Simulation summary

crystal, space group, case, method, remark, result
"clean AlN(000-1) 2x2, Al adatom model", -, "reaction NH2N(CH3)2(g) → NH2* + N(CH3)2* (dissociative adsorption; NH2 goes to the N rest atom and N(CH3)2 to the Al adatom) at an adatom and the nearest rest atom (bare Al and bare N), surface supercell of 1.00 nm²", transition-state theory on RPBE//r²SCAN+rVV10, r2SCAN+rVV10 missed its lab check on barriers, "log10 of the rate of crossing the barrier in s⁻¹ (from the gas at 1 Torr, per free site, 1100 °C) 2.1; log10 of the rate of crossing the barrier in s⁻¹ (from the gas at 1 Torr, per free site, 1350 °C) 2.1; log10 of the rate of crossing the barrier in s⁻¹ (from the gas at 1 Torr, per free site, 1600 °C) 2.1; log10 of the rate constant of crossing the barrier in s⁻¹ (from the adsorbed state, 1100 °C) 8.6; log10 of the rate constant of crossing the barrier in s⁻¹ (from the adsorbed state, 1350 °C) 9.3; log10 of the rate constant of crossing the barrier in s⁻¹ (from the adsorbed state, 1600 °C) 9.9"
low quartz (SiO2), -, "complex formed by substitutional boron on the silicon site and substitutional hafnium on the silicon site, charge 0, spin 1/2, about C1 symmetry, nucleus: Si with 4 O at 1.60 to 1.61 Å, 4.26 Å from the atom with the most spin", DD-PBE0 on HSE06 geometries, -, net spin on the atom (in its Voronoi cell) 0.000 electrons
"O-precovered W(110) (θ_O = 0.5 ML, 2×1, threefold hollows) after Cl adsorption to a coverage of 10.6 nm⁻²", -, cell area 1.13 nm², r²SCAN+rVV10, "a rebuilt layer, which a real surface needn't reach; from a provisional projection", mean ICOHP of the intact back bonds to O before the modification (lifted surface W bonded to 5 Cl of the added atoms) -4.44 eV; mean ICOHP of the intact back bonds to O after the modification (lifted surface W bonded to 5 Cl of the added atoms) -7.86 eV
"SiH3CH3(ads) → SiH2CH3(ads) + H(ads) on TaSi2(10-12) (Si termination, F precoverage 15.7 nm⁻²)", -, A = 1.53 nm², harmonic transition-state theory on r²SCAN+rVV10//rev-vdW-DF2, the same calculation in rev-vdW-DF2 missed its lab check on clean surfaces' barriers; the surface itself rearranges; the layer rearranges into a lower form than its reference; the layer has a lower arrangement that the search missed; counts from the reactant's rearranged layer; the search may have missed a lower arrangement of the layer; may include a further rebuilding of the surface, log10 of the forward rate constant in s⁻¹ (200 °C) 7.9; log10 of the forward rate constant in s⁻¹ (300 °C) 8.7; log10 of the forward rate constant in s⁻¹ (400 °C) 9.3
"bare tetragonal SrTiO3(001), TiO2-ended", -, "ordered monolayer of the thiol C8H18S (R-SH → RS* + H*, R = octyl, H* on a surface anion), molecules packed at 4.95 per nm², 3 to a cell", optB88-vdW on rev-vdW-DF2 geometries, "not checked against measurements; protons moved, so the layer isn't quite the equation's product", "reaction energy per molecule (from the uncoated surface and the gas, negative if favourable) -1.97 eV"
zinc-blende InP, F-43m, "Pt on In's site, net spin 2 μB at charge +1 and 3 μB at charge 0", DD-r²SCAN, "the spin is unsure; from an extrapolated curve; such barriers missed their lab check, and real ones can be far lower", classical capture barrier from the configuration-coordinate curves (hole capture at charge 0) 0.12 eV
rutile TiO2, -, "substitutional rhenium on the titanium site, net spin moment: 0 μB for charge +3, 1 μB for charge +2", HISS, "depends on the cell's size; such barriers missed their lab check, and real ones can be far lower", Marcus capture barrier (electron capture at charge +3) 0.22 eV
trimethylgallium molecule adsorbed on the bare (110) surface of RuO2, -, "coverage 0.85 per nm², reacted: split into GaC2H6 (on O and Ru) and CH3 (on O), 1 Ga-C bond opened", vdW-DF2, the same calculation in r2SCAN+rVV10 missed its lab check; other products may be lower, reactive adsorption energy from the gas (negative if exothermic) -2.47 eV
RhAl, #221, "zinc diffusion via vacancies, replacing aluminum, with an aluminum-site vacancy as its partner", RPBE on r²SCAN geometries, the same calculation in r2SCAN missed its lab check, activation energy of diffusion at a fixed vacancy concentration 1.98 eV
amorphous ternary oxide containing gallium and zinc in a mole ratio of 5 to 1, -, "O atom (bonded to 3 Ga; 2.83 Å from the defect) at an O vacancy (charge 0; the missing O was bonded to 3 Ga; nearest metals Ga at 1.6 Å, Ga at 1.7 Å, Ga at 2.3 Å, Ga at 3.2 Å and Ga at 3.3 Å)", HSE06 on r²SCAN geometries, such values missed their lab check; a learned potential made the glass; includes a lasting rearrangement of the glass, quadrupole coupling C_Q of ¹⁷O 6.05 MHz
wurtzite GaN, #186, "complex formed by substitutional calcium on the gallium site and substitutional cadmium on the gallium site, charge -1, spin 1/2, about Cs symmetry, nucleus: Ca with 4 N at 2.21 to 2.25 Å, part of the defect, 2.24 Å from the atom with the most spin", r²SCAN on HSE06 geometries, the isotropic part lacks core polarization, isotropic ⁴³Ca hyperfine coupling a -7.93 MHz; axial ⁴³Ca hyperfine coupling b (A∥ = a + 2b) -5.20 MHz
Rh, #225, "under uniaxial tension along [221], all other stress components relaxed", r2SCAN, past the first instability in r2SCAN, "transverse strain (perpendicular to the load and to [1-10], at 8.8% tensile strain) -3.1 %; transverse strain (perpendicular to the load and to [1-10], at 10% tensile strain) -3.7 %; transverse strain (perpendicular to the load and to [1-10], at 11.2% tensile strain) -4.4 %; transverse strain (perpendicular to the load and to [1-10], at 12.5% tensile strain) -5.3 %"